Simulation summary

trigonal Al2NAs (space group #156), carbon atom occupying a nitrogen lattice site (C(N)), 1 in 9 by r²SCAN → lattice constant a 3.506 Å, lattice constant c 5.970 Å, mean distance from the doped site to its 4 nearest neighbours 2.024 Å, change in volume per atom -0.234 %
cubic TiCu2Ga (space group #225) by PBEsol → density of states within about 0.4 eV of the Fermi level 0.435 states/eV per atom
orthorhombic Pt5Ni (space group #65) by rMS-RPBEl → density of states within about 0.2 eV of the Fermi level 1.321 states/eV per atom, spin polarisation near the Fermi level -29.49 %, largest spin moment on one atom 1.032 μB
RhCo3Pt2 (space group P-3m1), (10-10) surface, 9.2 Å film by PBEsol → net magnetic moment 1.18 μB/atom
hexagonal V2NAs (space group #194) by HSE06 → density of states within about 0.4 eV of the Fermi level 0.594 states/eV per atom
orthorhombic In2W3O12 (indium(III) tungstate) (space group #60), (100) surface plane, 13.5 Å film by r2SCAN+D3(BJ) → ionization energy 8.45 eV
triclinic AgZnAlTe3 (space group #1) by HSE06 → lattice constant a 4.358 Å, lattice constant b 6.326 Å, lattice constant c 7.626 Å, density 5.332 g/cm³, mean distance to the nearest neighbour 2.644 Å, mean distance from Al to its 4 nearest neighbours 2.643 Å
rhombohedral FePd3 (space group #166), (11-20) surface plane, 5.4 Å film by r2SCAN+rVV10 → density of states within about 0.2 eV of the Fermi level 0.886 states/eV per atom, spin polarisation near the Fermi level -49.77 %, largest spin moment on one atom 3.432 μB
Co2Pd (space group P-62m), (10-10) surface, 7.8 Å film by PBEsol → mean distance to the nearest neighbour 2.420 Å, distance between the film's outermost nuclei 6.742 Å, shortest distance between two atoms 2.292 Å
monoclinic SrTiP2O8 (space group #15), chlorine atom occupying an oxygen lattice site (Cl(O)) (site 4 of 4), 6.25% Cl by r²SCAN → net spin moment of the cell 1 μB, largest spin moment on one atom 0.620 μB
SrLaAuGe (space group F-43m) by r²SCAN → volume 27.3 Å³/atom
monoclinic Bi3InS6 (space group #11), (010) surface plane, 4.0 Å film by PBEsol → calculated band gap 1.38 eV
tetragonal Mg2STe (space group #122), (110) surface plane, 6.4 Å film by r²SCAN → surface energy 0.51 J/m2
hexagonal Rh3Pt (space group #194), (0001) surface plane, 6.6 Å film by r²SCAN → surface energy 1.98 J/m2
TaNb2O6 (space group P42/mnm), (001) surface, 17.5 Å film by r²SCAN → mean distance to the nearest neighbour 1.998 Å, distance between the film's outermost nuclei 16.07 Å, shortest distance between two atoms 1.944 Å
tetragonal Hf2Pd2Cu2InGa (space group #115), neutral indium on the gallium site (In(Ga)), 32-atom cell, from the pure elements by r2SCAN+SOC (remark: doubtful: it includes the strain energy of another functional's geometry) → formation energy 0.15 eV
orthorhombic Pb4Se3Te (space group #44), (100) surface plane, 12.4 Å film by HISS+SOC → electron affinity 3.90 eV
rhombohedral Sc4Cu2ZnAl (space group #166), neutral missing copper atom (v(Cu)), 32-atom cell, from the pure elements by PET-MAD-S 1.6 (machine-learned potential) → formation energy 1.31 eV
trigonal CsPbBiCl6 (space group #149) by r2SCAN+rVV10 → mean electron effective mass 0.80 m_e
KH3Cu2S2O10 (space group C2/m), neutral S interstitial, 36-atom cell by r²SCAN → largest shift of a host atom 1.648 Å
orthorhombic PdZn5 (space group #65), (010) surface plane, 11.5 Å film by N12 → work function 4.02 eV
tetragonal V8Ru (space group #139), chromium atom occupying a vanadium lattice site (Cr(V)) (next to 2 Ru and 6 V), 1 in 24 by HSE12s (remark: doubtful: the cells may differ in a second way, such as a distortion that only some of them made, so their differences needn't come from the stated change) → density of states within about 0.4 eV of the Fermi level 0.862 states/eV per atom
Ag5Al, (10-10)-oriented film, about 9 Å thick ({11-20} on the underlying hexagonal axes), with Li for the outermost Ag by HSE06 → calculated band gap 0.00 eV
tetragonal Ti2In5 (space group #127), (100) surface plane, 9.9 Å film by r²SCAN → surface energy 1.19 J/m2